Simulation summary

monoclinic hafnia, (N_O + N_O) complex, charge -1, spin 1/2, on the O site with 4 Hf at a mean 2.20 Å and the O site with 4 Hf at a mean 2.20 Å, about Ci symmetry, nucleus: Hf with 6 O at 2.04 to 2.26 Å and 1 N at 2.17 Å, 2.17 Å from the atom with the most spin, mean of 2 alike; HSE06 (remark: this charge is never the stable one; the isotropic part lacks core polarization); principal ¹⁷⁷Hf hyperfine value (smallest in size): 8.81 MHz; principal ¹⁷⁷Hf hyperfine value (middle in size): 9.55 MHz; principal ¹⁷⁷Hf hyperfine value (largest in size): 15.7 MHz